Calculated properties

- Co3 Ir2 [Immm]: LDA magnetic moment per atom 0.87 Bohr magnetons per atom
- beta-FeB [Pnma], (001) facet, 4.0 Å film: LDA magnetic moment per atom 0.97 Bohr magnetons per atom
- CaMnO3 [Pnma]: LAK (remark: not the ground state) magnetic moment per atom 0.60 Bohr magnetons per atom
- Co3 Pd1 [Imm2], (100) facet, 6.4 Å film: LDA magnetic moment per atom 1.43 Bohr magnetons per atom
- ordered Al$_{0.5}$In$_{0.5}$GaCuO$_{4}$ [Pm]: HSE03 magnetic moment per atom 0.14 Bohr magnetons per atom
- Y2TiNiO6 [P21/c]: PBE magnetic moment per atom 0.20 Bohr magnetons per atom
- Co1 Rh1 [P$\bar{6}$m2]: r²SCAN magnetic moment per atom 1.34 Bohr magnetons per atom
- Fe, (111)-cut slab, about 12 Å thick: PBE magnetic moment per atom 2.21 Bohr magnetons per atom